DFT results

| crystal | space group | system | functional | remark | formation energy [eV] |
|---|---|---|---|---|---|
| SrPtPoO₆ | P312 | neutral missing O atom, pure-element reservoirs, 27-atom supercell | PBEsol | doubtful: the cell isn't fully relaxed | 2.15 |
| PtPd₆Au₂ | C2/m | neutral missing Au atom, pure-element reservoirs, 36-atom supercell | r²SCAN+rVV10 | - | 1.53 |
| NaLiBe2P2 | P-3m1 | neutral Na-on-Li antisite, 54-atom cell, from the pure elements | SCAN | doubtful: it includes the strain energy of another functional's geometry | 0.42 |
| RhPoBr | - | neutral missing Po atom in a sheet, pure-element reservoirs, 36-atom supercell | LAK | doubtful: it includes the strain energy of another functional's geometry | 2.61 |
| Al₇P₆As | R3m | neutral missing P atom (site 5 of 6), pure-element reservoirs, 56-atom supercell | r²SCAN | - | 4.53 |
| Ga₇AlSe₆S₂ | P3m1 | neutral missing Se atom (site 6 of 6), pure-element reservoirs, 48-atom supercell | r²SCAN+D3(BJ) | - | 3.14 |
| ZrNi₃Ge₂ | P6₃/mmc | neutral missing Zr atom, pure-element reservoirs, 36-atom supercell | r²SCAN+rVV10 | - | 3.69 |
| CaMg₆La | P6̄m2 | neutral missing Ca atom, pure-element reservoirs, 48-atom supercell | r²SCAN-L | doubtful: it includes the strain energy of another functional's geometry | 1.39 |
| HfTeH2 | R3m | neutral H vacancy (site 2 of 2), 64-atom cell, from the pure elements | LAK | doubtful: it includes the strain energy of another functional's geometry | 0.37 |
| Fe3Sn7 | Im-3m | neutral H interstitial, 40-atom cell, Fe-rich | r²SCAN+rVV10 | - | 0.15 |
| ordered Co₂Si₀.₅Ge₀.₅ | Pmc2₁ | neutral Ge on the Co site (next to 8 Co, 2 Ge and 3 Si), pure-element reservoirs, 24-atom supercell | MACE-MPA-0 (machine-learned potential) | - | 1.41 |
| W₃MoS₇Se | Pm | neutral Se self-interstitial, pure-element reservoirs, 24-atom supercell | mBEEF | doubtful: it includes the strain energy of another functional's geometry | 3.36 |